Formula	Case	Method	Remark	Result
α-cristobalite SiO2(101) with 4.9 single silanols per nm²	etch step (*NH)2(*O)SiF + HF(g) → (*NH)2SiF2 + *OH (HF breaking the Si-O back bond; NH in place of two of the site's O neighbours), 1.63 nm² cell	transition-state theory on r²SCAN+rVV10	this method missed its lab check on barriers	common logarithm of the rate in s⁻¹ per empty site for crossing the barrier from the gas at 1 Torr and 250 °C -7.4; common logarithm of the rate in s⁻¹ per empty site for crossing the barrier from the gas at 1 Torr and 600 °C -3.5; log10(k/s⁻¹) for barrier crossing from the adsorbed state at 25 °C -15.5; log10(k/s⁻¹) for barrier crossing from the adsorbed state at 250 °C -3.7; log10(k/s⁻¹) for barrier crossing from the adsorbed state at 600 °C 2.5
clean Si(001)-(2×1) surface, ε$_{xx}$ = ε$_{yy}$ = −1.5%	reaction SiH2Cl2(g) → SiHCl2* + H* (dissociative adsorption) at the two atoms of one dimer (bare Si and bare Si), 2.29 nm² cell	transition-state theory on rev-vdW-DF2//r²SCAN+rVV10	r2SCAN+rVV10 missed its lab check on barriers	lg(r/s⁻¹) per free surface site, gas → TS, 1 Torr, 400 °C 1.8; lg(r/s⁻¹) per free surface site, gas → TS, 1 Torr, 600 °C 1.7; lg(r/s⁻¹) per free surface site, gas → TS, 1 Torr, 800 °C 1.7; lg(r/s⁻¹) per free surface site, gas → TS, 1 Torr, 1000 °C 1.8; log10(k/s⁻¹) from the adsorbed state at 400 °C 9.5; log10(k/s⁻¹) from the adsorbed state at 600 °C 10.0
clean Ge(001)-2×1	reaction GeH4(g) → GeH3* + H* (dissociative adsorption; GeH3 goes to the Ge atom and H to the Si atom) at the two atoms of one dimer (bare Ge and bare Si), 2.56 nm² cell	transition-state theory on HSE06-D3(BJ)//r²SCAN+rVV10	r2SCAN+rVV10 missed its lab check on barriers	lg(r/s⁻¹) per free surface site, gas → TS, 1 Torr, 300 °C 2.7; lg(r/s⁻¹) per free surface site, gas → TS, 1 Torr, 400 °C 2.7; lg(r/s⁻¹) per free surface site, gas → TS, 1 Torr, 500 °C 2.8; log10(k/s⁻¹) from the adsorbed state at 300 °C 8.0; log10(k/s⁻¹) from the adsorbed state at 400 °C 8.7; log10(k/s⁻¹) from the adsorbed state at 500 °C 9.2